Simulation summary

* the gas-phase reaction HfCpCl3 + Si(OOH)(OSiH3)3 → Hf(OOSi(OSiH3)3)CpCl2 + HCl, second reactant: a molecular model of a hydroperoxide; surface modeled: silica: PBE0-D3(BJ)//ωB97X-D3(BJ) (remark: not checked against measurements; the new group bends back onto the metal, which a surface may not allow) enthalpy of reaction at 298 K -12.1 kJ/mol
* the gas-phase reaction GaH2(iPr) → GaH + C3H8: PBE0-D3(BJ) (remark: not checked against measurements) reaction enthalpy at 298 K 39.1 kJ/mol, entropy change of the reaction at 298 K and 1 bar 124 J/(mol K)
* gas-phase reaction Ti(CH3)Cl3 → TiCl3 + CH3: ωB97M-V//PBE0-D3(BJ) reaction enthalpy at 298 K 207.8 kJ/mol
* gas-phase reaction Al(OtBu)3 + NH3 → Al(NH2)(OtBu)2 + tBuOH: CCSD(T)//PBE0-D3(BJ) (remark: not checked against measurements) reaction enthalpy at 298 K 51.8 kJ/mol
* gas-phase reaction WBr5 + SiH4 → WHBr4 + SiH3Br: r2SCAN-D4//PBE0-D3(BJ) (remark: not checked against measurements; spin-orbit coupling is treated only roughly) reaction enthalpy at 298 K 7.2 kJ/mol
* the gas-phase reaction Si(OtBu)4 + NH3 → Si(NH2)(OtBu)3 + tBuOH: ωB97M(2)//PBE0-D3(BJ) (remark: not checked against measurements) reaction enthalpy at 298 K 58.6 kJ/mol
* the gas-phase reaction GaH3 + HF → GaH2F + H2: CCSD(T)//PBE0-D3(BJ) reaction enthalpy at 298 K -83.4 kJ/mol
* gas-phase ligand exchange between TiCl4 and SiH(CH3)3 to form TiHCl3 and SiCl(CH3)3: CCSD(T)//ωB97X-D3(BJ) (remark: not checked against measurements) enthalpy of reaction at 298 K 60.5 kJ/mol